We ran r²SCAN on SnCo4Ti3 (P4/mmm) and found that its interband ε_2 at 0.5 eV is 19, its interband ε_2 at 0.75 eV is 20, its interband ε_2 at 1 eV is 14, its interband ε_2 at 1.25 eV is 12, its interband ε_2 at 1.5 eV is 15 and its interband ε_2 at 2 eV is 26.
We ran r²SCAN on SrCaPdAg (Amm2) and found that its interband ε_2 at 0.5 eV is 26, its interband ε_2 at 0.75 eV is 19, its interband ε_2 at 1 eV is 16, its interband ε_2 at 1.25 eV is 19, its interband ε_2 at 1.5 eV is 19 and its interband ε_2 at 2 eV is 12.
When TiHf2Mg (P4/mmm) is calculated with r²SCAN, the interband ε_2 at 3 eV is 14 and the interband ε_2 at 5 eV is 7.0.
We ran r²SCAN on CuPt4 (R-3m) and found that its interband ε_2 at 3 eV is 10 and its interband ε_2 at 5 eV is 4.5.
When Zn5Au5Ag2 (C2/m) is calculated with r²SCAN, the interband ε_2 at 3 eV is 6.4 and the interband ε_2 at 5 eV is 4.1.
We ran r²SCAN on Ga5Al6 (C2/m) and found that its interband ε_2 at 0.5 eV is 261, its interband ε_2 at 0.75 eV is 148, its interband ε_2 at 1 eV is 95, its interband ε_2 at 1.25 eV is 69, its interband ε_2 at 1.5 eV is 47 and its interband ε_2 at 2 eV is 23.
When WCrRhIr (Pmmm) is calculated with r²SCAN, the interband ε_2 at 3 eV is 27 and the interband ε_2 at 5 eV is 11.
When Ni5Ba2Si4 (C2/m) is calculated with r²SCAN, the interband ε_2 at 3 eV is 8.1 and the interband ε_2 at 5 eV is 6.8.
We ran r²SCAN on ZnNi4Ca (F-43m) and found that its interband ε_2 at 0.5 eV is 75, its interband ε_2 at 0.75 eV is 55, its interband ε_2 at 1 eV is 52, its interband ε_2 at 1.25 eV is 42, its interband ε_2 at 1.5 eV is 33 and its interband ε_2 at 2 eV is 19.
When PtPd2Ca4 (R-3m) is calculated with r²SCAN, the interband ε_2 at 0.5 eV is 42, the interband ε_2 at 0.75 eV is 61, the interband ε_2 at 1 eV is 34, the interband ε_2 at 1.25 eV is 17, the interband ε_2 at 1.5 eV is 17 and the interband ε_2 at 2 eV is 15.
We ran r²SCAN on Ga2InTi3 (P4/mmm) and found that its interband ε_2 at 3 eV is 13 and its interband ε_2 at 5 eV is 15.
We ran r²SCAN on ZnCuMg2 (P4/mmm) and found that its interband ε_2 at 3 eV is 3.5 and its interband ε_2 at 5 eV is 2.6.